In1 N4 Ta1 Zr1 (C2/m) was studied in r2SCAN, where its magnetic moment equals 0.00 μ_B/atom.